With r²SCAN-L, we obtain for an Au dopant on an Ag site in AgTaS3 [Cmcm] (1 in 6) a density of states within about 0.4 eV of the Fermi level of 0.041 states/eV per atom.
With PBEsol, we obtain for LaYbS3 [Cmcm] a density of states within about 0.4 eV of the Fermi level of 2.908 states/eV per atom.
Calculations on Cu substituting for Ta in 2H-TaSe2 [P63/mmc] (1 in 8) with rVV10 yield a density of states within about 0.4 eV of the Fermi level of 0.554 states/eV per atom.
Calculations on a Br dopant on a S site (next to 1 Cu and 3 Ti) in Cu2CoTi3S8 [R-3m] (1 in 16) with r2SCAN yield a density of states within about 0.4 eV of the Fermi level of 0.329 states/eV per atom and a largest spin moment on one atom of 1.951 μB.
Calculations on Ta16Cu2Au2AlGa3 [I422] with r2SCAN yield a density of states within about 0.4 eV of the Fermi level of 0.609 states/eV per atom and an energy of mixing from Ta8CuAuGa2 and Ta8CuAuAl2 in the P422 structure of 5.158 meV/atom.
With PBEsol, we obtain for a neutral Te-site vacancy in Sc5Ge2Te2 [Cmce] (36-atom cell) a density of states within about 0.4 eV of the Fermi level of 0.889 states/eV per atom.
Calculations on KNi2TeSe [Cmcm] with LDA yield a density of states within about 0.4 eV of the Fermi level of 0.922 states/eV per atom.
Calculations on V substituting for Ta in TaNb2Mo3 [Cmm2] (1 in 4) with PBEsol yield a density of states within about 0.4 eV of the Fermi level of 0.724 states/eV per atom.
With HSE06, we obtain for a Mn dopant on a Si site in A15 trimolybdenum silicide [Pm-3n] (1 in 8) a density of states within about 0.4 eV of the Fermi level of 0.395 states/eV per atom, a spin polarisation near the Fermi level of 0.34 %, a net spin moment of the cell of 4.062 μB and a largest spin moment on one atom of 3.969 μB.
Calculations on ScPtNiSn [F-43m] with PBEsol yield a density of states within about 0.4 eV of the Fermi level of 0.595 states/eV per atom.
With BEEF-vdW, we obtain for TaNb2As [I-4] a density of states within about 0.4 eV of the Fermi level of 0.689 states/eV per atom.
Calculations on W substituting for Ta (next to 5 Si, 2 Ta and 8 V) in Ta3NbV6Si6 [Amm2] (1 in 6) with HSE06 yield a density of states within about 0.4 eV of the Fermi level of 0.432 states/eV per atom.
Calculations on Ta substituting for Nb in Cs2NbBr2I4 [I4/mmm] (1 in 4) with HSE06 yield a density of states within about 0.4 eV of the Fermi level of 0.335 states/eV per atom.
With PBEsol, we obtain for an Al dopant on a Nb site in L12 NbIr3 (1 in 8) a density of states within about 0.4 eV of the Fermi level of 0.497 states/eV per atom.
With r²SCAN+D3(BJ)-ATM, we obtain for Ge substituting for Nb in NbAu2 [P6/mmm] (1 in 9) a density of states within about 0.4 eV of the Fermi level of 0.452 states/eV per atom.
With PBEsol, we obtain for a neutral Al vacancy (site 1 of 3) in TiCu2Al [P4mm] (48-atom cell) a density of states within about 0.4 eV of the Fermi level of 0.486 states/eV per atom.
With BEEF-vdW, we obtain for a Ni dopant on a Rh site (site 1 of 2) in Ti6Rh7Al16 [Fm-3m] (1 in 7) a density of states within about 0.4 eV of the Fermi level of 0.518 states/eV per atom.
Calculations on Hf2WAl2Ga [C2/m] with LDA yield a density of states within about 0.4 eV of the Fermi level of 0.618 states/eV per atom.
With WC, we obtain for ScZrNi2 [Fm-3m] a density of states within about 0.4 eV of the Fermi level of 0.925 states/eV per atom.
With HSE06, we obtain for Co8Ni [I4/mmm] (remark: doubtful: the cells may be in different spin or electronic states, so their differences needn't come from the stated change) a density of states within about 0.4 eV of the Fermi level of 0.412 states/eV per atom, a spin polarisation near the Fermi level of -63.02 % and a largest spin moment on one atom of 2.007 μB.
Calculations on a neutral native Al interstitial in MnPt2Al4 [R-3m] (28-atom cell) with r2SCAN yield a density of states within about 0.4 eV of the Fermi level of 0.397 states/eV per atom, a spin polarisation near the Fermi level of -25.69 %, a net spin moment of the cell of 14.68 μB and a largest spin moment on one atom of 3.701 μB.
With SOGGA, we obtain for a neutral P-site vacancy (4-fold site) in Ba3Cu4P4 [P-3m1] (33-atom cell) a density of states within about 0.4 eV of the Fermi level of 0.337 states/eV per atom.
Calculations on neutral antisite Ir on the In sublattice (site 1 of 2) in IrIn8O8 [I4/mmm] (34-atom cell) with r²SCAN+D3(BJ)-ATM yield a density of states within about 0.4 eV of the Fermi level of 0.047 states/eV per atom, a net spin moment of the cell of 0.000 μB and a largest spin moment on one atom of 0.000 μB.
Calculations on Ti substituting for V in 1T-VS2 [P-3m1] (1 in 9) with LDA yield a density of states within about 0.4 eV of the Fermi level of 0.653 states/eV per atom, a spin polarisation near the Fermi level of 9.40 %, a net spin moment of the cell of 4.013 μB and a largest spin moment on one atom of 0.475 μB.